GGA-PBEsol run on HfZr3S8 (Pm, monoclinic), Y-on-Zr substitution (site 1 of 3), 1/6 substitution finished: substitution energy = 0.27 eV
MACE-MPA-0 (machine-learned potential) run on Na2BiSbO6 (R3), Mg substituting for Na (site 2 of 2), 1 in 8 finished: substitution energy = -1.88 eV
SevenNet-0 (machine-learned potential) run on ZrCo2 (Fd-3m, cubic), Ni-on-Co substitution, 1/16 substitution finished: substitution energy = -0.20 eV
r²SCAN run on MgCdTe2 (P3m1, trigonal), Sb-on-Te substitution (next to 3 Cd and 1 Mg), 1/18 substitution finished: substitution energy = 2.01 eV
SevenNet-l3i5 (machine-learned potential) run on Mg3Zn2O5 (R-3m, rhombohedral), P-on-O substitution (site 3 of 3), 1/20 substitution finished: substitution energy = 5.53 eV
PBE+D3(BJ) run on In3Ga3Se2Te4 (Cm), As substituting for Te (site 2 of 4), 1 in 12 finished: substitution energy = 0.95 eV
GGA-PBEsol run on Ti2AlC MAX phase (P63/mmc), B substituting for C, 1 in 8 finished: substitution energy = 1.55 eV
GGA-PBEsol run on Mg2SO (P4/mmm, tetragonal), N-on-S substitution, +0.5% (001) epitaxial strain, dopant fraction 1/8 (remark: doubtful) finished: substitution energy = 2.05 eV
GGA-PBE run on Co3RhAl4 (Im-3m, cubic), In-on-Al substitution, 1/16 substitution finished: substitution energy = 2.10 eV
GGA-PBE run on Ga3AlN4 (P3m1), Si substituting for N (site 1 of 4), 1 in 16 (remark: doubtful: it includes the strain energy of another functional's geometry) finished: substitution energy = 6.29 eV
vdW-DF-C09 run on WMoS2Se2 (P3m1, trigonal), Ta-on-W substitution, 1/4 substitution (remark: doubtful: it includes the strain energy of another functional's geometry) finished: substitution energy = -0.81 eV
PET-OMAD-S (machine-learned potential) run on Si2GeSn (R3m, rhombohedral), Ga-on-Sn substitution, 1/7 substitution finished: substitution energy = -0.31 eV
PET-MAD-S 1.6 (machine-learned potential) run on TlGaTeSe (Ama2, orthorhombic), As-on-Se substitution (site 2 of 2), 1/8 substitution finished: substitution energy = 1.53 eV
rSCAN run on GaAlPAs (R3m), In substituting for Al, 1 in 7 (remark: doubtful: it includes the strain energy of another functional's geometry) finished: substitution energy = 0.84 eV
PET-MAD-S 1.6 (machine-learned potential) run on PtSTe (P-3m1), Bi substituting for Te, 1 in 8 (remark: doubtful: it includes the strain energy of another functional's geometry) finished: substitution energy = 0.06 eV
SCAN run on Ga3NPAs (P3m1, trigonal), Sn-on-As substitution, 1/4 substitution (remark: doubtful: it includes the strain energy of another functional's geometry) finished: substitution energy = 1.74 eV